{"compound": "VNiRhPt", "space_group": "I-4m2", "method": "r2SCAN meta-GGA", "enthalpy of formation [eV per atom]": -0.43}
{"compound": "rubidium copper trichloride", "space_group": "C2/c", "method": "HSE06 hybrid DFT", "calculated E_gap [eV]": 2.68}
{"compound": "intermetallic Pd9Zn2Bi", "space_group": "P4/mmm", "method": "r2SCAN meta-GGA", "mean atomic volume [A^3/atom]": 15.4}
{"compound": "molybdenum chromium gallium carbide MoCrGaC", "space_group": "P-6m2", "method": "r2SCAN meta-GGA", "CIE L*": 74, "a*": 3, "CIELAB b*": 0.00, "CIE 1976 a,b chroma": 3}